Si substituting for Al at the metastable form of the coincidence interface of IrAl(110) with O-terminated α-quartz SiO2(0001), 1 solute per 1.27 nm², 10:6 surface unit cell match, twist angle 0°, SiO2 strain 1.4% and -0.6% by GGA-PBEsol (remark: the same calculation in r2SCAN missed its lab check; an idealized interface, with no sites tried inside the SiO2; the partner has distorted; the clean interface may be only metastable; the conductor would break within itself first; the fracture surfaces are metastable; the bare oxygen-rich face may have a lower form) -> Rice-Wang change in the work of separation per solute atom (negative if embrittling) (solute on the IrAl fracture surface) -0.33 eV
tungsten at the (20-21)[1-210] symmetric tilt grain boundary in hcp ruthenium, one solute per 0.72 nm² of boundary area by RPBE (remark: only its sign in r2SCAN was checked against measurements) -> Rice-Wang change in the work of separation per solute atom (negative if embrittling) (solute left where the cleavage finds it) 0.37 eV
F at the Mo(110)/TiN(001) coincidence interface, 1 solute per 0.84 nm², 12:10 surface unit cell match, twist angle 26.2°, TiN strain -1.9% and -4.1% by RPBE (remark: the same calculation in r2SCAN missed its lab check; an idealized interface, with no sites tried inside the TiN; the fracture surfaces are metastable) -> Rice-Wang change in the work of separation per solute atom (negative if embrittling) (solute on the TiN fracture surface) -2.67 eV
S at the [1-10] Σ11 (332) symmetric tilt grain boundary in bcc Mo, one solute per 0.93 nm² of boundary area by GGA-PBEsol (remark: only its sign in r2SCAN was checked against measurements) -> Rice-Wang change in the work of separation per solute atom (negative if embrittling) (solute left where the cleavage finds it) -1.96 eV
O at the Σ5 (210)[001] symmetric tilt grain boundary in fcc Ir, one solute atom per 0.83 nm² by r2SCAN meta-GGA (remark: only its sign was checked against measurements; a lower, rearranged form isn't counted; the fracture surfaces are metastable) -> Rice-Wang change in the work of separation per solute atom (negative if embrittling) (solute at its most stable site on either fracture surface) -2.82 eV, change in the work of separation per area (solute at its most stable site on either fracture surface) -0.55 J/m²
Mg at the Σ5 symmetric tilt grain boundary on the (310) plane with [001] tilt axis in fcc Cu, one solute per 0.81 nm² of boundary area by RPBE (remark: only its sign in r2SCAN was checked against measurements) -> Rice-Wang change in the work of separation per solute atom (negative if embrittling) (solute left where the cleavage finds it) 0.33 eV
Ru substituting for Al at the Σ5 (310)[001] symmetric tilt grain boundary in NiAl with the CsCl structure, one solute per 0.78 nm² of boundary area by GGA-PBEsol (remark: not checked against measurements) -> Rice-Wang change in the work of separation per solute atom (negative if embrittling) (solute left where the cleavage finds it) 0.63 eV
As on the Si site at the (103)[010] symmetric tilt grain boundary in C11b MoSi2, one solute per 0.99 nm² of boundary area by RPBE (remark: not checked against measurements) -> Rice-Wang change in the work of separation per solute atom (negative if embrittling) (solute left where the cleavage finds it) -1.08 eV
Al segregant at the Ti-terminated Rh(111)/TiN(111) coincidence interface, 1 solute per 1.00 nm², 16:13 surface unit cell match, twist angle 13.9°, TiN strain -0.4% and -0.4% by RPBE (remark: the same calculation in r2SCAN missed its lab check; an idealized interface, with no sites tried inside the TiN; the conductor would break within itself first) -> Rice-Wang change in the work of separation per solute atom (negative if embrittling) (solute on the TiN fracture surface) 1.89 eV
interstitial F at the coincidence interface of RuAl(110) with Si-terminated 3C-SiC(111), 1 solute per 1.64 nm², 13:20 surface unit cell match, twist angle 16.1°, SiC strain 0.8% and -1.3% by r2SCAN meta-GGA (remark: this method missed its lab check; an idealized interface, with no sites tried inside the SiC; the host has moments that may be an artifact) -> Rice-Wang change in the work of separation per solute atom (negative if embrittling) (solute on the RuAl fracture surface) -1.30 eV, change in the work of separation per area (solute on the RuAl fracture surface) -0.13 J/m²
Cu substituting for Si at the tetragonal MoSi2(110)/Ti-terminated TiN(111) coincidence interface, 1 solute per 0.71 nm², 4:9 surface unit cell match, twist angle 0.1°, TiN strain 0.9% and 0.6% by GGA-PBEsol (remark: the same calculation in r2SCAN missed its lab check; an idealized interface, with no sites tried inside the TiN; the conductor would break within itself first) -> Rice-Wang change in the work of separation per solute atom (negative if embrittling) (solute on the MoSi2 fracture surface) -0.53 eV
interstitial N at the coincidence interface of Al3Sc(111) with Ti-terminated TiN(111), one solute atom per 0.87 nm², matched at 1:4 surface cells, rotated by 0°, TiN strained by -3.4% and -3.4% by GGA-PBEsol (remark: the same calculation in r2SCAN missed its lab check; an idealized interface, with no sites tried inside the TiN; the conductor would break within itself first) -> Rice-Wang change in the work of separation per solute atom (negative if embrittling) (solute on the TiN fracture surface) -0.79 eV
Mo at the Σ5 symmetric tilt grain boundary on the (210) plane with [001] tilt axis in fcc Rh, one solute per 0.81 nm² of boundary area by GGA-PBEsol (remark: only its sign in r2SCAN was checked against measurements) -> Rice-Wang change in the work of separation per solute atom (negative if embrittling) (solute at its most stable site on either fracture surface) -0.17 eV
Fe at the coincidence interface of Cu(111) with β-Si3N4(0001), one solute atom per 0.50 nm², matched at 9:1 surface cells, rotated by 0°, Si3N4 strained by -0.3% and -0.3% by RPBE (remark: the same calculation in r2SCAN missed its lab check; an idealized interface, with no sites tried inside the Si3N4; the conductor would break within itself first; the fracture surfaces are metastable; includes a transfer of charge that parted faces wouldn't have) -> Rice-Wang change in the work of separation per solute atom (negative if embrittling) (solute on the Si3N4 fracture surface) 0.32 eV
tungsten at the coincidence boundary joining the (110) planes of molybdenum and body-centred cubic tantalum, 0.63 nm² of interface per solute atom, supercell with 9:8 surface cells, rotation angle 19.5°, in-plane strains in Ta of 1.1% and 1.1% by r2SCAN meta-GGA (remark: this method missed its lab check; an idealized interface, with no sites tried inside the Ta; an atom of the conductor has entered the other material) -> Rice-Wang change in the work of separation per solute atom (negative if embrittling) (solute on the Ta fracture surface) 1.88 eV, change in the work of separation per area (solute on the Ta fracture surface) 0.48 J/m²
Al at the coincidence interface of Cu(111) with Ru(0001), one solute atom per 0.72 nm², matched at 13:12 surface cells, rotated by 16.1°, Ru strained by -2.7% and -2.7% by RPBE (remark: the same calculation in r2SCAN missed its lab check; an idealized interface, with no sites tried inside the Ru; the conductor would break within itself first) -> Rice-Wang change in the work of separation per solute atom (negative if embrittling) (solute on the Cu fracture surface) 0.35 eV
Cl in place of an interfacial Al atom in the NiAl(110)/Ru(0001) coincidence cell, 0.93 nm² of interface per solute atom, supercell with 8:15 surface cells, rotation angle 30°, in-plane strains in Ru of -0.2% and -2.2% by GGA-PBEsol (remark: the same calculation in r2SCAN missed its lab check; an idealized interface, with no sites tried inside the Ru; the conductor would break within itself first) -> Rice-Wang change in the work of separation per solute atom (negative if embrittling) (solute on the NiAl fracture surface) -2.87 eV
O at the coherent interface of Rh(111) with Ru(0001), one solute atom per 0.75 nm², matched at 1:1 surface cells, rotated by 0°, Ru strained by -0.6% and -0.6% by GGA-PBEsol (remark: the same calculation in r2SCAN missed its lab check; an idealized interface, with no sites tried inside the Ru; the conductor would break within itself first) -> Rice-Wang change in the work of separation per solute atom (negative if embrittling) (solute on the Rh fracture surface) -3.37 eV
Mo_Sc at the Σ5 (310)[001] STGB in L1₂ Al3Sc, one solute per 1.06 nm² of boundary area by RPBE (remark: not checked against measurements) -> Rice-Wang change in the work of separation per solute atom (negative if embrittling) (solute at its most stable site on either fracture surface) 0.12 eV
substitutional W on the Ru site at the Σ3 (112)[1-10] symmetric tilt grain boundary of CsCl-type RuAl, one solute per 0.87 nm² of boundary area by r2SCAN meta-GGA (remark: not checked against measurements; the host has moments that may be an artifact) -> Rice-Wang change in the work of separation per solute atom (negative if embrittling) (solute at its most stable site on either fracture surface) -0.57 eV, change in the work of separation per area (solute at its most stable site on either fracture surface) -0.10 J/m², free-surface segregation energy from a substitutional site in bulk RuAl (negative if bound) (solute at its most stable site on either fracture surface) -1.26 eV
Co at the Rh(111)/β-Si3N4(0001) coincidence interface, 1 solute per 1.56 nm², 25:3 surface unit cell match, twist angle 30°, Si3N4 strain 2% and 2% by RPBE (remark: the same calculation in r2SCAN missed its lab check; an idealized interface, with no sites tried inside the Si3N4; includes a transfer of charge that parted faces wouldn't have) -> Rice-Wang change in the work of separation per solute atom (negative if embrittling) (solute on the Si3N4 fracture surface) 0.90 eV
B replacing Si at the (111) twin boundary in NiSi with the MnP structure, one solute per 1.14 nm² of boundary area by r2SCAN meta-GGA (remark: not checked against measurements; the cut leaves faces that lie above the crystal's plain ones) -> Rice-Wang change in the work of separation per solute atom (negative if embrittling) (solute at its most stable site on either fracture surface) -0.07 eV, change in the work of separation per area (solute at its most stable site on either fracture surface) -0.01 J/m², free-surface segregation energy from a substitutional site in bulk NiSi (negative if bound) (solute at its most stable site on either fracture surface) -0.58 eV
interstitial N at the coincidence interface of tetragonal MoSi2(110) with β-Si3N4(0001), one solute atom per 0.53 nm², matched at 3:1 surface cells, rotated by 29.9°, Si3N4 strained by 3.1% and 2.8% by r2SCAN meta-GGA (remark: this method missed its lab check; an idealized interface, with no sites tried inside the Si3N4; the fracture surfaces are metastable; includes a transfer of charge that parted faces wouldn't have) -> Rice-Wang change in the work of separation per solute atom (negative if embrittling) (solute on the Si3N4 fracture surface) 1.32 eV, change in the work of separation per area (solute on the Si3N4 fracture surface) 0.40 J/m²
Al replacing Ti at the (011) twin boundary in C54-phase TiSi2, 1 solute atom per 1.13 nm², axes chosen with a < b < c by RPBE (remark: not checked against measurements; the fracture surfaces are metastable) -> Rice-Wang change in the work of separation per solute atom (negative if embrittling) (solute left where the cleavage finds it) -1.82 eV
P_Si at the CoSi2(111) (Si-terminated)/TaN(0001) (WC-type, Ta-terminated) coincidence interface, 1 solute per 0.86 nm², 7:12 surface unit cell match, twist angle 10.9°, TaN strain -2.2% and -2.2% by GGA-PBEsol (remark: the same calculation in r2SCAN missed its lab check; an idealized interface, with no sites tried inside the TaN; the conductor would break within itself first) -> Rice-Wang change in the work of separation per solute atom (negative if embrittling) (solute on the TaN fracture surface) -0.06 eV
C at the coincidence interface of Rh(111) with Ti(0001), one solute atom per 1.00 nm², matched at 16:13 surface cells, rotated by 13.9°, Ti strained by 1.6% and 1.6% by GGA-PBEsol (remark: the same calculation in r2SCAN missed its lab check; an idealized interface, with no sites tried inside the Ti; a lower structure may exist; the conductor would break within itself first) -> Rice-Wang change in the work of separation per solute atom (negative if embrittling) (solute on the Rh fracture surface) 0.01 eV
H_i at the tetragonal MoSi2(110)/N-terminated WC-type TaN(0001) coincidence-lattice interface, 1 solute per 0.71 nm², 4:9 surface unit cell match, twist angle 0.1°, TaN strain 2.8% and 2.5% by r2SCAN meta-GGA (remark: this method missed its lab check; an idealized interface, with no sites tried inside the TaN; the host has moments that may be an artifact; the fracture surfaces are metastable) -> Rice-Wang change in the work of separation per solute atom (negative if embrittling) (solute on the TaN fracture surface) -0.58 eV, change in the work of separation per area (solute on the TaN fracture surface) -0.13 J/m²
N at the coincidence interface of Rh(111) with Si-terminated 3C-SiC(111), one solute atom per 0.75 nm², matched at 4:3 surface cells, rotated by 30°, SiC strained by 0.7% and 0.7% by RPBE (remark: the same calculation in r2SCAN missed its lab check; an idealized interface, with no sites tried inside the SiC; the conductor would break within itself first) -> Rice-Wang change in the work of separation per solute atom (negative if embrittling) (solute on the Rh fracture surface) -1.24 eV
interstitial F at the coincidence interface of Al-terminated θ-CuAl2(001) with TiN(001), 1 solute per 0.72 nm², 1:4 surface unit cell match, twist angle 0°, TiN strain 0.3% and 0.3% by GGA-PBEsol (remark: the same calculation in r2SCAN missed its lab check; an idealized interface, with no sites tried inside the TiN) -> Rice-Wang change in the work of separation per solute atom (negative if embrittling) (solute on the CuAl2 fracture surface) -0.61 eV
Si substituting for Cu at the (101)[010] symmetric tilt grain boundary in θ-CuAl2, one solute atom per 0.92 nm² by r2SCAN meta-GGA (remark: not checked against measurements; a lower structure of the clean boundary exists) -> Rice-Wang change in the work of separation per solute atom (negative if embrittling) (solute at its most stable site on either fracture surface) -0.69 eV, change in the work of separation per area (solute at its most stable site on either fracture surface) -0.12 J/m², free-surface segregation energy from a substitutional site in bulk CuAl2 (negative if bound) (solute at its most stable site on either fracture surface) -0.61 eV
interfacial C in the Cu(111)/N-TaN(0001) coincidence interface (N-terminated TaN, WC structure type), 1 solute per 0.66 nm², 4:3 surface unit cell match, twist angle 30°, TaN strain -0.6% and -0.6% by GGA-PBEsol (remark: the same calculation in r2SCAN missed its lab check; an idealized interface, with no sites tried inside the TaN; the fracture surfaces are metastable) -> Rice-Wang change in the work of separation per solute atom (negative if embrittling) (solute on the TaN fracture surface) -1.28 eV
F interstitial at the coincidence-site-lattice interface between tetragonal WSi2(110) and N-terminated TiN(111), 1 solute per 0.71 nm², 4:9 surface unit cell match, twist angle 0.2°, TiN strain 1.2% and 0.4% by RPBE (remark: the same calculation in r2SCAN missed its lab check; an idealized interface, with no sites tried inside the TiN) -> Rice-Wang change in the work of separation per solute atom (negative if embrittling) (solute on the WSi2 fracture surface) -1.93 eV